- PbTe2 [I4/mcm], +2.25% shear strain between [110] and [001]: r2SCAN density of states within about 0.2 eV of the Fermi level 0.057 states/eV per atom, energy relative to the unstrained cell 1.039 meV/atom, shear stress 0.445 GPa
- B2 cobalt aluminide, shear strain of +1.2% between the [110] and [001] directions: r2SCAN density of states within about 0.2 eV of the Fermi level 0.399 states/eV per atom, mean Fermi velocity 3.129 10⁵ m/s, energy relative to the unstrained cell 0.803 meV/atom, shear stress 1.933 GPa